Calculated properties

HSE06-D3(BJ)//r2SCAN+rVV10 with a CCSD(T) cluster correction gives the etch step (*O)SiF3 + H2O(g) + H2O(g) → *OH + H2O(g) + SiF3(OH)(g) (H2O breaking the last Si-O back bond, with a second H2O as the proton's relay; once the site has reacted with 2 HF) on α-cristobalite SiO2(101) slab terminated by 4.9 single Si–OH groups per nm² of surface (1.63 nm² supercell) (remark: not checked against measurements) an E(slab with both reactants co-adsorbed) − E(slab) − ΣE(isolated molecules) of -1.31 eV, a relative energy of the separated products (separated reactants = 0) of 0.25 eV, a reaction energy from separated reactants to adsorbed products of -0.85 eV and a combined desorption energy of the two volatile products of 1.10 eV.
rev-vdW-DF2//r2SCAN+rVV10 predicts that the etch step (*N)2SiF2 + HF(g) + HF(g) → (*N)SiF3 + *NH + HF(g) (HF breaking the Si-N back bond, with a second HF as the proton's relay; once the site has reacted with 1 HF) on a-Si3N4 with 4.3 NH2/nm² and 4.3 NH/nm² (Si site with initial bond lengths Si-F 1.59, 1.61 Å and Si-N 1.73, 1.75 Å, breaking the 1.73 Å bond, 1.16 nm² cell) (remark: not checked against measurements; a proton is already shared or passed in the adsorbed state; one patch of a glass that a learned potential made; one site of one small amorphous model; the surface is metastable, as it has a lower form) has an E(slab with both reactants co-adsorbed) − E(slab) − ΣE(isolated molecules) of -1.61 eV.
r2SCAN+rVV10 gives the etch step (*Ge)2Ge(OH)2 + H2O(g) + H2O(g) → (*Ge)Ge(OH)3 + *GeH + H2O(g) (H2O breaking the Ge-Ge back bond, with a second H2O as the proton's relay; once the site has reacted with 1 H2O) on Ge(111):H (1 H per top Ge) (1.25 nm² supercell) (remark: not checked against measurements) an E(slab with both reactants co-adsorbed) − E(slab) − ΣE(isolated molecules) of -1.02 eV, a relative energy of the separated products (separated reactants = 0) of 0.28 eV, an energy of the separated products relative to the separated reactants for the best site found of 0.20 eV, a reaction energy from separated reactants to adsorbed products of -0.19 eV and an E_des of the gaseous product of 0.47 eV.